First-principles data

We ran HISS on V_O near the SiO2/Si0.75Ge0.25(110) interface, Si0.75Ge0.25 strained to Si (a-SiO2 side of interface 1, d = 0.3 Å) (remark: one site in one model; shallow levels aren't counted) and found that its stable charge across the gap of Si0.75Ge0.25 is 0.00 e.